Simulation summary

When GeV₃OS₄ [P2/m, No. 10] is calculated with r²SCAN+rVV10, the D_calc is 4.10 g/cc, the decomposition energy ΔEd (compound minus competing phases) is 113 meV atom⁻¹, the cohesive energy is 5.03 eV per atom and the DOS(EF) is 0.23 per eV per atom.
We ran PBEsol on YMnB2 [Pnma] and found that its G-modulus is 132 GPa and its elastic modulus (E) is 319 GPa.
When the (11-20) Ba₂MgIrO₆ surface [R-3m, No. 166] is calculated with r2SCAN, the surface energy is 1.01 J/m2.
When TiVZn₆ [Fm-3m, No. 225] is calculated with r2SCAN, the G-modulus is 58 GPa and the elastic modulus (E) is 147 GPa.
When Nb₂Fe [P-3m1, No. 164] is calculated with r2SCAN, the E_form is 0.10 eV per atom.
We ran PBEsol+DMFT at 600 K with J = 1.1 eV and a fixed double counting, paramagnetic on MnCo₃Ga₁₂ [Amm2, No. 38] (j: 1.1, double counting: fixed, bands: pbesol, kelvin: 600) and found that its DMFT spectral gap in the paramagnetic state is 0.0 eV, its DMFT mass enhancement is 1.78, its γ_DMFT per f.u. is 36.2 mJ/(mol K²), its largest long-lived local moment along one axis in paramagnetic DMFT is 1.21 μ_B and its largest equal-time local moment ⟨m_z²⟩^(1/2) from dynamical mean-field theory (DMFT) is 2.34 μ_B.
When Nd₃Tb₃CrBiTe [P-6, No. 174] is calculated with r2SCAN, the incompressibility is 53 GPa.
When HgSe [P4₂/mnm, No. 136] is calculated with r²SCAN+rVV10, the magnetic moment per atom is 0.00 μ_B/atom.
When Rb2GeO2S [C2/c] is calculated with r²SCAN+rVV10, the magnetic moment per atom is 0.00 μ_B/atom.
When Y₂Cu₃As₄ [P4/nmm, No. 129] is calculated with r²SCAN+rVV10, the E_form is -0.84 eV per atom.
When Cd₃IrO₆ [R-3, No. 148] is calculated with r2SCAN, the magnetic moment per atom is 0.00 μ_B/atom.
When V₂Os₂H₃ [Pbam, No. 55] is calculated with r2SCAN, the magnetic moment per atom is 0.00 μ_B/atom.